* rhombohedral LaZnPO (R-3m), under uniaxial strain of -1.5% in the [11-20] direction: r2SCAN+D3(BJ) volume 18 Å³/atom
* CsRbSr2As2 (P4mm): GGA-PBEsol volume 39 Å³/atom
* Y6Sb3Te2Se (C2/m): GGA-PBEsol volume 28 Å³/atom
* InGaAl4N3P3 (Cm), +3% uniaxial strain along [100]: r²SCAN volume 16 Å³/atom